Calculated properties

formula & symmetry & case & theory & remark & result \\
\hline
m-HfO$_{2}$ ($\bar{1}$11) slab in vacuum (P21/c, 6 cation layers) & - & 2 H$_{2}$O adsorbed per face, 2 Gd for Hf and 1 O vacancy per 44 Å² cell, dopants in the outermost cation layer & r2SCAN on r2SCAN+rVV10 geometries & not checked against measurements & solution energy E$_{sol}$ referenced to C-type Gd$_{2}$O$_{3}$ and monoclinic HfO$_{2}$ -0.179 eV per Gd \\
hydroxylated monoclinic HfO$_{2}$($\bar{1}$11) slab carrying 2.3 bridging and 2.3 terminal OH groups per square nanometer & - & band of the Si-C stretch of CH2 bonded to C and Si (one mode per cell) at the reacting site after the step O-H* + Si(nPr)Cl3 → O-Si(nPr)Cl2* + HCl, cell area 1.3 nm² & r2SCAN+rVV10 & not checked against measurements; the product may have lower forms & infrared intensity per cell for polarization perpendicular to the surface 15 km/mol \\
alpha-quartz germanium oxide & - & hafnium atom occupying a germanium lattice site complexed with a phosphorus atom occupying a germanium lattice site (Hf$_\text{Ge}$–P$_\text{Ge}$), charge 0, spin 1/2, about C1 symmetry, nucleus: Ge with 3 O at 1.77 to 1.79 Å, with the most spin & r2SCAN on HSE06 geometries & this charge is never the stable one; the isotropic part lacks core polarization & a$_{iso}$(⁷³Ge) -807 MHz; b(⁷³Ge) (hyperfine tensor with A∥ = a + 2b) -18.8 MHz \\
β-trisilicon tetranitride & No. 176 & rhodium atom occupying a silicon lattice site (Rh$_\text{Si}$), charge 0, spin 1/2, about Cs symmetry, nucleus: Rh with 4 N at 1.84 to 2.00 Å, part of the defect and with the most spin & DD-PBE0 on HSE06 geometries & transition-metal guests' couplings missed their lab check; the orbital term is left out, and may be large & ¹⁰³Rh isotropic hyperfine parameter a 33.4 MHz; anisotropic ¹⁰³Rh hyperfine constant b (A∥ = a + 2b) 16.7 MHz \\
the gas-phase ion-pair formation e⁻ + HfCl(NMe2)2 → HfCl(NMe2)⁻ + NMe2⁺ (rearranged) + e⁻ & - & - & B2GP-PLYP-D3(BJ)//ωB97X-D3(BJ) & not checked against measurements & thermochemical threshold at 0 K 9.11 eV \\
sapphire (aluminium oxide) & - & silicon atom occupying an aluminum lattice site complexed with a zirconium atom occupying an aluminum lattice site (Si$_\text{Al}$–Zr$_\text{Al}$), charge state -2 & r²SCAN & - & mean QTAIM charge q(O) of 3 atoms 2.0 Å from the centre of the defect -1.52 e; mean QTAIM charge q(O) of 3 atoms 2.5 Å from the centre of the defect -1.69 e; mean QTAIM charge q(Al) of 3 atoms 3.3 Å from the centre of the defect 2.50 e; mean QTAIM charge q(O) of 3 atoms 3.3 Å from the centre of the defect -1.62 e; Q_Al (Bader, single atom at r = 3.7 Å from the defect centre) 2.38 e; Q_O (Bader, single atom at r = 4.2 Å from the defect centre) -1.69 e \\
Ca-doped polar orthorhombic (Pca2_1) HfO$_{2}$ with Ca on 3.12% of cation sites, compensating vacancies on 1.56% and uncompensated vacancies on 1.56% of the O sites & - & 0 GPa, Hf$_{31}$CaO$_{62}$ quasirandom supercell, single configuration, single domain, 1-axis on the long axis, 3-axis on the polarization vector as defined from cubic fluorite & PBEsol & not checked against measurements & piezoelectric tensor element e33 -1.31 C/m²; piezoelectric tensor element e31 -1.22 C/m²; piezoelectric tensor element e32 -1.31 C/m²; piezoelectric tensor element e15 -0.17 C/m²; piezoelectric tensor element e24 0.67 C/m² \\
amorphous In-Ga-Zn-O (In:Ga:Zn = 3:2:1) & - & O atom (bonded to 1 In, 1 Ga and 1 Zn; 2.54 Å from the defect) at an O vacancy holding two H (charge 0; as two H on metals; the missing O was bonded to 2 In, 1 Ga and 1 Zn; nearest metals Zn at 1.7 Å, Ga at 2.0 Å, In at 2.8 Å, In at 2.8 Å and In at 3.2 Å) & r²SCAN & not checked against measurements; a learned potential made the glass; includes a lasting rearrangement of the glass; with the core hole its sign may differ & initial-state contribution to the O 1s binding energy shift from the average over O atoms in the defect-free film 0.34 eV; initial-state ΔBE(O 1s) vs. the same atom without the defect 0.04 eV \\
amorphous In-Ga-O with In:Ga = 2:1 & - & O atom (bonded to 2 In and 1 Ga at 1.87 to 2.29 Å), pristine, quenched model 8 & r2SCAN with semicore states & such values missed their lab check; a learned potential made the glass & ¹⁷O quadrupole coupling constant (C_Q) 4.40 MHz \\
zinc-blende SiGe & - & silver atom occupying a silicon lattice site (Ag$_\text{Si}$), an ordered alloy, charge +1, spin 1, about Cs symmetry, nucleus: Si with 4 Ge at 2.37 to 2.40 Å, 4.72 Å from the atom with the most spin, mean of 2 alike & PBEsol on HSE06 geometries & the isotropic part lacks core polarization & isotropic hyperfine constant a(²⁹Si) -2.83 MHz; anisotropic ²⁹Si hyperfine constant b (A∥ = a + 2b) -1.86 MHz \\
gas-phase dissociative electron attachment e⁻ + W(CO)5(py) → W(CO)4(py)⁻ + CO & - & py: pyridine & ωB97M-V//ωB97X-D3(BJ) & not checked against measurements & thermochemical threshold at 0 K 0.20 eV \\
intragranular diffusion of Cl in bulk Rh & - & - & r²SCAN & this method missed its lab check & Cl–V pair migration energy (Rh sites) 2.29 eV; migration barrier of the Cl interstitial or interstitialcy 1.36 eV \\
diamond cubic Si & Fd-3m & C on Si's site next to C on Si's site, net spin 0 μB at charge 0 and 1 μB at charge -1 & r2SCAN + one-dimensional multiphonon theory with HSE06 coupling & the spin is unsure; may be a broken-symmetry spin state; the pair isn't bound at some charges; from an extrapolated curve; other routes probably dominate; such values missed their lab check badly, and real capture can be far faster & direct non-radiative multiphonon capture cross-section for holes at 300 K, defect initially in charge state -1 1.4e-16 cm² \\
polar orthorhombic (Pca21) HfO$_{2}$ with Sc on 6.25% of the cation sites and compensating vacancies on 1.56% of the O sites & - & Hf$_{30}$Sc$_{2}$O$_{63}$ SQS (one configuration), (001) film strained biaxially by -1%, collective polarization reversal with role reversal of polar and spacer layers & r²SCAN & not checked against measurements & ΔE$_{sw}$ (switching barrier) 72.3 meV per formula unit; end-point energy difference of the switching path (final minus initial) at fixed dopant arrangement 14.6 meV per formula unit; ½ΔP on switching, c-axis component 51.5 μC cm⁻² \\
clean (110) surface of tungsten & - & band of the bend of CH bonded to two C and W (the 5th highest in wavenumber of 7 such; one mode per cell) at the reacting site after the step aniline → NHPh* + H* (aniline dissociates at a bond to H), cell area 1.1 nm² & rev-vdW-DF2 & not checked against measurements; the product may have lower forms & infrared intensity per cell for polarization perpendicular to the surface 2.4 km/mol \\
baddeleyite (zirconium oxide) & - & carbon atom occupying an oxygen lattice site complexed with a fluorine atom occupying an oxygen lattice site (C$_\text{O}$–F$_\text{O}$), charge 0, spin 1/2, on the O site with 4 Zr at a mean 2.21 Å and the O site with 3 Zr at a mean 2.09 Å, about C1 symmetry, nucleus: Zr with 6 O at 2.07 to 2.33 Å and 1 C at 2.20 Å, 2.2 Å from the atom with the most spin & HSE06 & this charge is never the stable one; the isotropic part is numerically unsure by about 3 MHz; the isotropic part lacks core polarization & ⁹¹Zr principal hyperfine coupling constant of smallest magnitude -1.37 MHz; ⁹¹Zr principal hyperfine coupling constant of intermediate magnitude -2.52 MHz; largest-magnitude principal value of the ⁹¹Zr hyperfine tensor -9.85 MHz \\
amorphous In-Ga-Zn-O (In:Ga:Zn = 10:1:1) & - & Ga atom (neighbours O at 1.82, 1.83, 1.84 and 1.90 Å; nearest metal In at 3.28 Å), pristine, quenched model 5 & r2SCAN ΔSCF & not checked against measurements; a learned potential made the glass & ΔBE(Ga 2p) relative to the Ga mean in the defect-free film -0.33 eV \\
gaseous CrO(NMe2)2 & - & name: bis(dimethylamido)oxochromium & ωB97M-V//ωB97X-D3(BJ) & not checked against measurements; spin-contaminated & adiabatic ionisation energy 7.08 eV \\
wurtzite gallium mononitride & - & boron atom occupying a nitrogen lattice site (B$_\text{N}$), 1×10²⁰ defects per cm³ in the -1 charge state, 1 unpaired spin each, without phonon-carrier scattering, isotropic average & r2SCAN + T-matrix and Boltzmann transport & this method missed its lab check on dopants that give free carriers; the defect's scattering is probably a little low; leaves out scattering by the defect's spin or reorientation; the change in the bonds probably reaches beyond the atoms calculated & 300 K lattice thermal conductivity with phonon MFPs boundary-limited to 20 nm 16.9 W m-1 K-1; 300 K lattice thermal conductivity with phonon MFPs boundary-limited to 100 nm 37.1 W m-1 K-1; 300 K lattice thermal conductivity with phonon MFPs boundary-limited to 1000 nm 64.1 W m-1 K-1 \\
trigonal lithium metaniobate & - & cadmium atom occupying a lithium lattice site (Cd$_\text{Li}$) & r²SCAN & - & QTAIM charge of the Cd atom with the defect in the +1 charge state 1.34 e \\
cubic diamond (carbon) & - & substitutional aluminum impurity complexed with a substitutional boron impurity (Al$_\text{C}$–B$_\text{C}$), charge +1, spin 1/2, about Cs symmetry, nucleus: C with 4 C at 1.53 to 1.54 Å, 2.37 Å from the atom with the most spin, mean of 2 alike & DD-PBE0 on HSE06 geometries & probably depends on the cell's size & A$_{iso}$(¹³C) 9.30 MHz; axial component b of the carbon-13 hyperfine tensor (A∥ = a + 2b) 4.78 MHz; Voronoi spin population of the atom 0.032 electrons \\
amorphous GeSe & - & reaction Ge-Se + HF → Ge-F + H-Se of one molecule with one Ge-Se bond, at one 2.37 Å bond picked for a low transition state, with the attacked Ge bonded to 2 Se and 2 Ge, and the leaving Se to 2 Ge at an angle of 113° to the bond & PBE0-D3(BJ) on r2SCAN+rVV10 geometries & barely checked against measurements; a learned potential made the glass; other bonds change too; probably about 0.2 eV too low, to judge by coupled cluster on molecules; the highest of 2 saddles; the attacked bond doesn't fully break & energy of the activated complex relative to the free gas and the bare glass 0.42 eV; barrier height from the molecule's lowest-energy configuration adjacent to the bond 0.69 eV \\
4H-carborundum & - & boron atom occupying a carbon lattice site complexed with a fluorine interstitial (B$_\text{C}$–F$_\text{i}$), 4H polytype, charge -1, spin 1/2, on the quasi-cubic site of C, about Cs symmetry, nucleus: C with 4 Si at 1.88 to 1.90 Å, 3.04 Å from the atom with the most spin, mean of 2 alike & HSE06 & this charge is never the stable one & smallest-magnitude principal component of the carbon-13 HFC tensor 7.53 MHz; ¹³C hyperfine principal value A$_{2}$ (intermediate in magnitude) 7.66 MHz; ¹³C hyperfine principal value A$_{zz}$ (largest in magnitude) 16.2 MHz; core-polarization correction to the ¹³C Fermi-contact hyperfine coupling -2.60 MHz \\
a-Al$_{2}$O$_{3}$ on a-SiO$_{2}$ & - & O atom (bonded to 3 Al at 1.71 to 1.84 Å; 2.3 Å from the defect's centre; 2.8 Å into the amorphous Al2O3 from the interface) at an O vacancy (charge +2; 2.6 Å into the amorphous Al2O3 from the interface) in a stack & PBEsol ΔSCF on HSE06 geometries & atoms' shifts narrowly missed their lab check; one small model of the interface; not converged with the cell's size & O 1s core-level shift with respect to the mean binding energy in the interior of a-Al$_{2}$O$_{3}$ without the defect 2.66 eV; O 1s core-level shift in the initial-state approximation, relative to the average for atoms inside the amorphous Al$_{2}$O$_{3}$ in the absence of the defect 2.74 eV \\